DFT results

Task: estimate the r2SCAN result for Ho2Ni2Pb [Cmmm].
Answer: B0 85 GPa

Q: What does r2SCAN give for Zr2S3 [C2/m]?
A: The B0 is 84 GPa.

Task: estimate the r²SCAN+rVV10 result for WTe4O5F20 [P-1].
Answer: B0 15 GPa

Task: estimate the r2SCAN result for CuBe31O32 [Fmm2].
Answer: B0 209 GPa

Task: estimate the r²SCAN+rVV10 result for ZnAsS3 [C2/m].
Answer: B0 36 GPa

Q: What does r2SCAN give for La2Mg3Sn4 [Cmce]?
A: The B0 is 54 GPa.

Task: estimate the r²SCAN+rVV10 result for Ca2BiScO6 [P21/c].
Answer: B0 149 GPa

Q: What does r2SCAN give for Y3GaN [Pm-3m]?
A: The B0 is 95 GPa.

Q: What does r²SCAN+rVV10 give for LuB4 [P4/mbm]?
A: The B0 is 189 GPa.

Q: What does r2SCAN give for β1-Cu3Al [Fm-3m]?
A: The B0 is 152 GPa.

Task: estimate the r²SCAN+rVV10 result for LaScPt [P4/nmm].
Answer: B0 82 GPa

Task: estimate the r2SCAN result for TiFe15P64 [C2].
Answer: B0 142 GPa

Q: What does r2SCAN give for RbCuIn6 [P4/mmm]?
A: The B0 is 39 GPa.

Q: What does r2SCAN give for Ac2S3 [Pnma]?
A: The B0 is 68 GPa.

Task: estimate the r2SCAN result for Hf4N [C2/m].
Answer: B0 147 GPa

Task: estimate the r2SCAN result for Y2CuSi3 [Fmmm].
Answer: B0 106 GPa

Task: estimate the r²SCAN+rVV10 result for Ba6Bi3O2 [I4/mmm].
Answer: B0 35 GPa

Task: estimate the r2SCAN result for Cs2GeCl6 [Fm-3m].
Answer: B0 12 GPa

Q: What does r²SCAN+rVV10 give for double perovskite Ca2AlNbO6?
A: The B0 is 193 GPa.

Task: estimate the r²SCAN+rVV10 result for Ag16Hg8CrSn7Se8S24 [Cm].
Answer: B0 50 GPa

Task: estimate the r2SCAN result for AgZn3GaS5 [C2221].
Answer: B0 75 GPa

Task: estimate the r²SCAN+rVV10 result for Cd4ZnSe5 [I-4m2].
Answer: B0 56 GPa

Task: estimate the r2SCAN result for V2MnCo3Ga2 [Pn-3m].
Answer: B0 177 GPa

Q: What does r2SCAN give for Mn5Ga3 [P4/mmm]?
A: The B0 is 72 GPa.